Task: estimate the HSE06 result for CaLaScCu6 [P6/mmm, hexagonal] (remark: doubtful: it includes the strain energy of another functional's geometry).
Answer: E_form -0.08 eV per atom

Q: What does BEEF-vdW give for InGaTe3 [R3m, rhombohedral]?
A: The E_form is -0.19 eV per atom.

Q: What does PBEsol give for CaPdSn2 [Cmcm, orthorhombic]?
A: The E_form is -0.66 eV per atom.

Q: What does PBEsol give for La2Sn2Ge [Cmcm, orthorhombic]?
A: The E_form is -0.70 eV per atom.

Q: What does r²SCAN give for Cs2MgSnSe4 [I-42m, tetragonal]?
A: The E_form is -1.17 eV per atom.

Task: estimate the r2SCAN+D3(BJ) result for C6H7FO3 [P1, triclinic].
Answer: E_form -0.40 eV per atom

Q: What does PET-MAD-S 1.6 (machine-learned potential) give for GeSi2C3 [P3m1, trigonal] (remark: doubtful: it includes the strain energy of another functional's geometry)?
A: The E_form is 0.57 eV per atom.

Q: What does LDA give for Ca2MnSe3 [Cmcm, orthorhombic] (FM ordering) (remark: doubtful: it includes the strain energy of another functional's geometry)?
A: The E_form is -1.29 eV per atom.